alpha-quartz SiO2 (P3221), Ga on Si's site next to P on Si's site, in its lowest form at each charge by DD-r2SCAN (remark: the supercell may bias an open shell's anisotropy; not checked against measurements) -> lowest eigenvalue of the elastic dipole tensor in charge state +1, with the Fermi level at the VBM (positive for lattice expansion) -5.8 eV, middle principal elastic dipole moment at charge +1, Fermi level at VBM (sign convention: positive expands the crystal) 0.7 eV, highest principal component of the elastic dipole tensor, P_max (charge state +1, Fermi level at the valence band maximum, positive for expansion of the host) 4.6 eV
monoclinic ZrO2, chlorine-for-oxygen substitution paired with a carbon-for-oxygen substitution, lowest-energy configuration for each charge state by HSE06 (remark: the supercell may bias an open shell's anisotropy; unreliable, as a carrier is only weakly bound; not checked against measurements) -> lowest eigenvalue of the elastic dipole tensor in charge state -2, with the Fermi level at the VBM (positive for lattice expansion) 4.5 eV, middle principal elastic dipole moment at charge -2, Fermi level at VBM (sign convention: positive expands the crystal) 17.5 eV, highest principal component of the elastic dipole tensor, P_max (charge state -2, Fermi level at the valence band maximum, positive for expansion of the host) 28.6 eV